First-principles data

Formula  Space group  Method  Result
cubic Co3TiB  Pm-3m  GGA-PBEsol  modulus of rigidity (Hill average) 117.8 GPa; modulus of elasticity (Hill average) 303.5 GPa; C11 493.9 GPa; C12 110.8 GPa; C44 84.19 GPa; isotropic Poisson ratio (VRH) 0.288
tetragonal Ga4PAs2Sb  I-42m  GFN1-xTB (tight binding)  modulus of rigidity (Hill average) 29.65 GPa; modulus of elasticity (Hill average) 76.28 GPa; C11 86.92 GPa; C12 45.36 GPa; C13 46.18 GPa; C33 86.37 GPa